Simulation summary

Within r2SCAN meta-GGA, copper on the zinc site (CuZn) in zinc-blende ZnS (charge state -1) (remark: such values missed their lab check, which had only other elements) is found to have an initial-state S 2p binding-energy shift from the perfect crystal (mean over 4 atoms 2.3 Å from the defect's centre) of -0.70 eV and an initial-state Zn 2p binding-energy shift from the perfect crystal (mean over 11 atoms 3.8 Å from the defect's centre) of -0.46 eV.